When the band of the rock of CH3 bonded to Si (mixed with the motion of the slab's own bonds; the higher in wavenumber of 2 such; 10 modes per cell) on amorphous SiO2 with 4.1 Si-CH3 per nm² (computational cell 1.5 nm² in area) is calculated with rev-vdW-DF2 (remark: such values missed their lab check in r2SCAN+rVV10; one small patch, and a learned potential made the glass; less sure, as it couples to atoms that were held), the harmonic wavenumber (intensity-weighted mean) is 799 cm-1. When the band of the wag of NH2 bonded to Hf and Si (mixed with the twist of NH2 bonded to Hf and Si; the highest in wavenumber of 4 such; one mode per cell) at the reacting site after the step N-H* + HfBr4 → N-HfBr3* + HBr on NH$_2$/NH-terminated β-Si$_3$N$_4$(0001) (6.0 NH$_2$ nm⁻², 6.0 NH nm⁻²) (computational cell 1.5 nm² in area) is calculated with rev-vdW-DF2 (remark: such values missed their lab check in r2SCAN+rVV10; the product may have lower forms), the harmonic wavenumber is 1048 cm-1. We ran PBEsol at r2SCAN's lattice on Si on La's site next to interstitial O in hexagonal La2O3 (P-3m1) (charge -1, at a 4-fold site of O, C1 but nearly Cs symmetry, local vibrational mode: the 3rd highest of 5) (remark: its lab check passed, but had no case like this; the structure may be metastable in r2SCAN) and found that its harmonic wavenumber is 765 cm-1. When the band of the bend of CH bonded to two C and Pt (the 3rd highest in wavenumber of 4 such; one mode per cell) at the reacting site after the step Pt(MeCp)Me3 → C9H15Pt* + H* (Pt(MeCp)Me3 dissociates at a C-H bond of the ring's methyl) on adsorbate-free Ir(111) (computational cell 1.0 nm² in area) is calculated with r2SCAN+rVV10 (remark: such values missed their lab check in r2SCAN+rVV10; the product may have lower forms), the harmonic wavenumber is 891 cm-1 and the harmonic wavenumber with D in place of H is 666 cm-1. When Y on Hf's site next to interstitial H in HfO2 (Pca21) (charge -2, C1 symmetry, local vibrational mode: the 3rd highest of 3) is calculated with PBEsol at r2SCAN's lattice, the harmonic wavenumber (96-site cell, one k-point) is 1074 cm-1. When the band of the C-H stretch of CH3 bonded to N (the 4th highest in wavenumber of 7 such; 5 modes per cell) at the reacting site after the step Ta(NMe2)5 → Ta(NMe2)4* + NMe2* on adsorbate-free Ru(0001) (computational cell 1.0 nm² in area) is calculated with DFT-PBEsol (remark: such values missed their lab check in r2SCAN+rVV10; another conformer than in r2SCAN+rVV10; the product may have lower forms), the harmonic wavenumber (intensity-weighted mean) is 2883 cm-1. When the fluorine-boron pair (F$_{O}$–B$_{Be}$) in wurtzite BeO (charge 0, C1 symmetry, local vibrational mode: the only one) is calculated with PBEsol at r2SCAN's lattice (remark: its lab check passed, but had no case like this; may lie within the host's longitudinal optical band), the harmonic wavenumber is 1078 cm-1. When the band of the rock of CH3 bonded to C (mixed with the C-C stretch of CH3 bonded to C; the lower in wavenumber of 2 such; one mode per cell) at the reacting site after the step EtSH → SEt* + H* (EtSH dissociates at a bond to H) on bare W(110) (1.1 nm² cell) is calculated with r2SCAN+rVV10 (remark: such values missed their lab check in r2SCAN+rVV10; the product may have lower forms), the harmonic wavenumber is 965 cm-1 and the harmonic wavenumber with D in place of H is 744 cm-1.